Calculated properties

| compound | space group | case | theory | result |
|---|---|---|---|---|
| L12 Au₃Ag | - | (111) face, 4.7 Å film | AM05 | density of states N(E) averaged over approximately E_F ± 0.2 eV 0.284 states/eV per atom |
| As2Te3 | C2/m | sheet, 2 layers | PBE+D3(BJ) | cleavage energy 0.62 J/m2 |